Computed values

electron-impact cracking of TaF₅(PH₃) gas to TaF₅⁺ + PH₃ + 2e⁻
functional: CCSD(T)//ωB97X-D3(BJ)
remark: not checked against measurements
minimum energy thermochemically required for the reaction at 0 K: 14.02 eV

the gas-phase dissociative ionization e⁻ + RhCp(NCMe) → Rh(NCMe) + Cp⁺ + 2 e⁻, NCMe: acetonitrile
functional: B2GP-PLYP-D3(BJ)//ωB97X-D3(BJ)
remark: not checked against measurements
minimum energy thermochemically required for the reaction at 0 K: 12.09 eV

the gas-phase ion-pair formation e⁻ + Sc(OEt)3 → Sc(OEt)2⁺ + OEt⁻ + e⁻
functional: PBE0-D3(BJ)//ωB97X-D3(BJ)
remark: not checked against measurements
minimum energy thermochemically required for the reaction at 0 K: 8.78 eV

gas-phase dissociative electron attachment e⁻ + CrCp(OH) → Cr(OH) + Cp⁻
functional: CCSD(T)//ωB97X-D3(BJ)
remark: not checked against measurements
minimum energy thermochemically required for the reaction at 0 K: 1.76 eV

Pt(C₂H₄)(CO)⁻ + CO channel of dissociative attachment to Pt(C₂H₄)(CO)₂ in the gas phase
functional: CCSD(T)//ωB97X-D3(BJ)
remark: not checked against measurements
minimum energy thermochemically required for the reaction at 0 K: 0.53 eV

gas-phase electron-impact dissociative ionization Cr(C₆H₆)(CO)₂ + e⁻ → CO⁺ + Cr(C₆H₆)(CO) + 2e⁻
functional: PBE0-D3(BJ)//ωB97X-D3(BJ)
remark: not checked against measurements; a ground state's spin is unsure
minimum energy thermochemically required for the reaction at 0 K: 15.53 eV

gas-phase dissociative electron attachment e⁻ + BMe2(NEt2) → BMe(NEt2) + CH3⁻
functional: CCSD(T)//ωB97X-D3(BJ)
remark: not checked against measurements
minimum energy thermochemically required for the reaction at 0 K: 4.30 eV

gas-phase dissociative ionization e⁻ + VPhCl3 → VPhCl2⁺ (rearranged) + Cl + 2 e⁻
functional: ωB97M-V//ωB97X-D3(BJ)
remark: not checked against measurements
minimum energy thermochemically required for the reaction at 0 K: 11.32 eV

gas-phase electron-impact dissociative ionization Cr(CO)₄(PH₃) + e⁻ → CO⁺ + Cr(CO)₃(PH₃) + 2e⁻
functional: r2SCAN-D4//ωB97X-D3(BJ)
remark: not checked against measurements
minimum energy thermochemically required for the reaction at 0 K: 15.77 eV

dissociative electron capture by TaF₄(NH₂) in the gas phase giving TaF₄ + NH₂⁻
functional: CCSD(T)//ωB97X-D3(BJ)
remark: not checked against measurements
minimum energy thermochemically required for the reaction at 0 K: 3.50 eV

gas-phase dissociative ionization e⁻ + LaH(NMe2)2 → La(NMe2)2 + H⁺ + 2 e⁻
functional: r2SCAN-D4//ωB97X-D3(BJ)
remark: not checked against measurements
minimum energy thermochemically required for the reaction at 0 K: 16.42 eV

gas-phase ion-pair formation e⁻ + MnCp(CO)2(PF3) → MnCp(CO)(PF3)⁻ + CO⁺ + e⁻
functional: r2SCAN-D4//ωB97X-D3(BJ)
remark: not checked against measurements; the double hybrid and the other functionals disagree
minimum energy thermochemically required for the reaction at 0 K: 14.59 eV